[r2SCAN] LaTaB4 [P6/mmm]: bulk modulus = 205 GPa
[r2SCAN] Ta3W2Mo3 [Pmmm]: interband ε2 (3 eV) = 21, interband ε2 (5 eV) = 21
[r2SCAN+rVV10] Tl2O [R-3m]: mean Bader basin volume (Tl) = 27.4 Å³, mean Bader basin volume (O) = 13.0 Å³
[r2SCAN+rVV10] SrHg2Cl6 [C2/m]: electron effective mass = 0.50 electron masses